Simulation summary

Task: estimate the optB86b-vdW result for a bilayer of PtSSe (Se-Pt-S from the bottom) on PtSSe (S-Pt-Se from the bottom) in AbC BcA stacking (sites lettered from the bottom, anions in capitals) (remark: not checked against measurements; sensitive to the choice of valence shells).
Answer: stacking energy relative to AbC AbC 16.33 meV per unit cell and spacing of the atomic planes bounding the van der Waals gap 3.114 angstrom

Q: What does HISS give for V_O with H and F added, near the amorphous SiO2/amorphous InGaZnO4 interface (1.6 Å deep in a-SiO2, measured from interface 1) (remark: one site in one model; includes a wider rearrangement of the stack; not checked against measurements)?
A: The fixed-charge (q = +2) binding energy relative to free H and F atoms, positive if bound is 8.70 eV, the E_bind (free H and F atom reference, >0 = bound), E_F = E_VBM of amorphous InGaZnO4 is 8.70 eV, the binding energy of one H and one F atom with respect to free atoms, positive for bound, Fermi level at the middle of the amorphous InGaZnO4 band gap is 8.70 eV and the energy released on binding a free H atom and a free F atom, E_F = E_CBM of a-InGaZnO4 is 8.70 eV.

Task: estimate the LAK ΔSCF on r²SCAN geometries result for an O atom (neighbours In at 2.01 Å (which has 6 O), In at 2.10 Å (5 O), In at 2.14 Å (6 O)) in In2O3 with an amorphous structure (melt-quench model no. 5, without defects) (remark: not checked against measurements; a learned potential made the glass).
Answer: XPS chemical shift ΔE_b of the O 1s level relative to its mean in the defect-free film -0.09 eV

Task: estimate the HSE result for a Mo-on-Zr substitution in m-zirconium oxide (ground-state configuration in each charge state) (remark: not checked against measurements).
Answer: (+/2+) CTL above the VBM 2.10 eV, dε(+2/+1)/dP, referenced to the VBM -4 meV/GPa and shift per unit pressure of the (+2/+1) trap depth measured from the conduction band edge, E_C − E_T 1 meV/GPa

Task: estimate the harmonic transition-state theory on RPBE//rev-vdW-DF2 result for the reaction Cu(acac)2* + H* → Cu(acac)* + Hacac* on Al-terminated θ-CuAl2(001) precovered with 16.4 H per nm² (1.83 nm² cell, Hacac: acetylacetone (enol), acac: acetylacetonate) (remark: the surface itself rearranges; the layer rearranges into a higher form than its reference, and a lower one may exist; may include a further rebuilding of the surface; only an estimate, as no saddle converged; may be too fast, as any rise to the separated fragments isn't counted; further bonds break past the saddle).
Answer: log₁₀(k_1/s⁻¹), forward step, per site with θ = 1 for each adsorbed reactant, T = 200 °C -5.9, log₁₀(k_1/s⁻¹), forward step, per site with θ = 1 for each adsorbed reactant, T = 300 °C -2.5 and log₁₀(k_1/s⁻¹), forward step, per site with θ = 1 for each adsorbed reactant, T = 400 °C -0.1

Task: estimate the RPBE//rev-vdW-DF2 result for the fragmentation of surface-bound Al(CH3)2Cl into Al(CH3)Cl and CH3 adsorbates on Al-terminated Al3Ta(110) after preadsorption of 7.2 × 10¹⁴ Br atoms/cm² (A = 1.4 nm²) (remark: the barrier may be far too high, as the path may not begin at the reactant's lowest pose; the surface itself rearranges; counts from the reactant's rearranged layer; the top may be too high, as its layer is in a higher form than the reactant's; may include a further rebuilding of the surface; it binds differently on the clean surface; the clean surface's value is doubtful).
Answer: transition-state energy relative to that on the clean surface, both referenced to the gas phase 1.97 eV

Task: estimate the r²SCAN+rVV10 result for one H2 molecule in amorphous Na2Si2O5 (at one cell's bottleneck, in a ring of 2 Na, 4 Si and 6 O atoms, centred 2.25 Å from the nearest atom of the undisturbed glass, closest contact H to O 2.10 Å, at the transition state) (remark: a learned potential made the glass; one of the path's saddles is unconfirmed, so the barrier may be too low).
Answer: net Bader charge on the molecule -0.02 e, separation of the bonded atoms in the molecule 0.744 angstrom, maximum atomic displacement of the glass 0.30 angstrom and deformation energy of the glass 0.11 eV

Q: What does rev-vdW-DF2//r²SCAN+rVV10 give for the reaction O-H* + GeH4 → O-GeH3* + H2 (first ligand exchange) on α-cristobalite SiO2(101) slab with 4.9 single Si–OH groups per square nanometer of surface (simulation cell of area 1.63 nm²) (remark: r2SCAN+rVV10 missed its lab check on barriers)?
A: The energy barrier relative to the adsorbed reactants is 1.93 eV, the TS energy relative to isolated reactants is 1.74 eV, the E(TS) − E(adsorbed products) is 2.00 eV and the maximum rise in energy from any state to a later one on the full reaction and desorption profile is 1.93 eV.

Q: What does r²SCAN molecular dynamics give for one impact of a neutral 25 eV Ne atom on Si(100)-(2×1):Br with one Br per dimer Si atom (normal incidence, impact parameter 0.93 Å to Br (2.1 Å above the top) and 0.70 Å to Si (at the top), slab at 0 K, depths below the host's highest atom, negative above it) (remark: one trajectory, not a mean)?
A: The ΔE_pot at 0.8 fs is 0.01 eV, the ΔE_pot at 5 fs is 0.09 eV, the ΔE_pot at 9.3 fs is 1.02 eV, the ΔE_pot at 13.7 fs is 6.72 eV, the ΔE_pot at 16.9 fs is 12.54 eV and the ΔE_pot at 19.5 fs is 11.29 eV.

Q: What does ωB97M-V//ωB97X-D3(BJ) give for the reactant complex for gas-phase oxidative addition of PH3 to PtCl2(CO) to give PtH(PH2)Cl2(CO) (multiplicity: singlet) (remark: not checked against measurements)?
A: The ΔH(298 K) relative to separated reactants is -193.4 kJ/mol.

Task: estimate the rev-vdW-DF2 result for the band of the antisymmetric Ta-Cl stretch of Cl bonded to Mo and Ta (mixed with the symmetric Mo-Cl stretch of Cl bonded to three Mo; one mode per cell) at the reacting site after the step TaCl5 → TaCl4* + Cl* on bare molybdenum (110) substrate (simulation cell of 1.1 nm²) (remark: the product may have lower forms).
Answer: mean length of the bonds involved in the stretch 2.425 angstrom

Q: What does r²SCAN give for Zn on Ga's site next to a vacancy of As in zinc-blende GaAs [F-43m] (charge 0, atom: As with 1 Zn at 2.38 Å and 3 Ga at 2.43 to 2.45 Å, 2.4 Å from the defect) (remark: the vacancy's electrons may be shared out unevenly)?
A: The net Bader charge on As in the ground state is -0.69 e and the change in As Bader charge relative to the perfect crystal is -0.02 e.

Task: estimate the ωB97M-V//ωB97X-D3(BJ) result for gaseous Mn(SiH3)(CO)5 (name: pentacarbonyl(silyl)manganese).
Answer: Mn 3d character of the vertically ionized orbital 74 %, O 2p character of the vertically ionized orbital 13 %, C 2p character of the vertically ionized orbital 9 % and root-mean-square (RMS) radius of the orbital from which the electron is removed in vertical ionization 1.5 angstrom

Task: estimate the HSE result for Ni hopping between interstitial positions in wurtzite zinc(II) oxide [P6_3mc] (path: the lowest for long-range travel within one plane, charge +2) (remark: a rival form or path lies close; the supercell may bias an open shell's anisotropy; not checked against measurements).
Answer: lowest principal component of the activation elastic dipole tensor, transition state minus the orientation average of the ground state (positive if the crystal expands) 3.5 eV, intermediate principal component of the activation elastic dipole, saddle point minus orientation-averaged ground state (positive if it expands the crystal) 6.3 eV and ΔP_max, largest principal elastic dipole of the transition state after subtracting the orientation-averaged ground-state dipole (positive for dilatation of the crystal) 7.3 eV

Task: estimate the optB88-vdW//rev-vdW-DF2 result for the reaction CH3F* → CH3* + F* on Si-terminated ZrSi2(021) (axes c < a < b) (remark: not checked against measurements).
Answer: reaction energy E_rxn, non-interacting separate adsorbates -2.62 eV

Q: What does HSE06+D3(BJ)//r²SCAN+rVV10 give for a 6-atom Co cluster on bare rutile TiO2(110) (lowest form found, unreacted with the surface) (remark: the same calculation in r2SCAN+rVV10 missed its lab check; another search's cluster is lower in this method; the program warned about an electronic state; depends on the slab's thickness)?
A: The binding energy per atom relative to free atoms (positive = bound) is 2.50 eV.